Q: What does r2SCAN meta-GGA give for a neutral Ir-on-Sn antisite in BaIr2GaSn (space group P4/nmm) (30-atom cell)?
A: The density of states within about 0.4 eV of the Fermi level is 0.505 states/eV per atom.

Q: What does r2SCAN meta-GGA give for Pt at the Pd position (next to 10 Pd and 2 V) in VPd8 (space group I4/mmm) (substitution level 1/24)?
A: The density of states within about 0.4 eV of the Fermi level is 0.997 states/eV per atom.

Task: estimate the rMS-RPBEl result for Bi at the Sb position in Pd2InSb (space group P-6m2) (substitution level 1/8).
Answer: density of states within about 0.4 eV of the Fermi level 0.458 states/eV per atom

Task: estimate the DFT (PBEsol) result for Ti2CSi MAX phase.
Answer: density of states within about 0.4 eV of the Fermi level 0.377 states/eV per atom

Q: What does BEEF-vdW give for W6PtAl (space group Pm-3)?
A: The density of states within about 0.4 eV of the Fermi level is 0.526 states/eV per atom.

Q: What does DFT-LDA give for MgCu2SnTe4 (space group P-42m) (remark: doubtful: the average over energy may be far from the value at the Fermi level itself, and can even change the other way)?
A: The density of states within about 0.4 eV of the Fermi level is 0.258 states/eV per atom.

Q: What does HSE06 hybrid DFT give for Zn at the Hg position in HgInCl (space group I4/mmm) (dopant: Zn, 10%) (remark: doubtful: the k-mesh, or the interpolation on it, may be too coarse)?
A: The density of states within about 0.4 eV of the Fermi level is 0.085 states/eV per atom.

Task: estimate the r2SCAN meta-GGA result for a neutral Ti-site vacancy (14-fold site) in Ti3GeN (space group Cmcm) (30-atom host supercell).
Answer: density of states within about 0.4 eV of the Fermi level 0.529 states/eV per atom

Q: What does mBEEF give for W2N3 (ditungsten trinitride) (space group P63/mmc)?
A: The density of states within about 0.4 eV of the Fermi level is 0.370 states/eV per atom.

Q: What does HSE06 hybrid DFT give for Ir4Pt5 (space group I4/mmm)?
A: The density of states within about 0.4 eV of the Fermi level is 1.075 states/eV per atom.

Task: estimate the MS-PBEl result for a neutral Ti-on-Sr antisite defect (site 2 of 2) in Sr3Ta2TiO9 (space group P-3m1) (45-atom host supercell).
Answer: density of states within about 0.4 eV of the Fermi level 0.258 states/eV per atom

Q: What does r2SCAN+D3(BJ) give for P at the Se position (site 4 of 4) in 6R-tantalum diselenide (dopant: P, 25%)?
A: The density of states within about 0.4 eV of the Fermi level is 0.387 states/eV per atom.